Simulation summary

WMo2 in No. 69 was studied in PBEsol, where its lattice constant a equals 3.139 Å, its lattice constant b equals 4.439 Å, its lattice constant c equals 13.34 Å, its density equals 13.43 g/cm³, its mean distance to the nearest neighbour equals 2.715 Å and its shortest distance from W to its first shell of neighbours equals 2.718 Å.